First-principles data

[r2SCAN] hexagonal TlCa6Li2 (P-62m): shear modulus μ = 6 GPa, elastic modulus (E) = 17 GPa